Crystal, Method, Result
ligand redistribution RuH3Cl(g) + SiH4(g) → RuH4(g) + SiH3Cl(g), ωB97X-D3(BJ), "r(Ru–H) for the bond formed in the first product 1.55 Å; Mayer's bond order for the new ruthenium-hydrogen bond in the first-listed product 0.96; q_Ru (Hirshfeld, product 1) 0.28 e; Si–Cl internuclear separation for the new bond in the second-listed product 2.05 Å; Mayer bond order (MBO) of the newly formed Si–Cl bond in the second product 1.13; Hirshfeld charge of the silicon atom in the second product 0.34 e"
reaction of RuHCl3 with H2 to form RuH2Cl2 and HCl in the gas phase, ωB97X-D3(BJ), "r(Ru–H) for the bond formed in the first product 1.54 Å; Mayer's bond order for the new ruthenium-hydrogen bond in the first-listed product 0.95; q_Ru (Hirshfeld, product 1) 0.44 e; H–Cl internuclear separation for the new bond in the second-listed product 1.28 Å; Mayer bond order (MBO) of the newly formed H–Cl bond in the second product 0.99"